monoclinic Lu$_{4}$O$_{3}$Te$_{3}$ [Cm]; DFT (PBE); mean first-shell distance ⟨R⟩ for the Te site: 3.044 Å